Compound; Functional; Most stable charge with Fermi level in mid gap [e]
rhenium substituting for tungsten next to one hydrogen adatom in free-standing monolayer 2H-WSe2; r²SCAN+rVV10; 0.00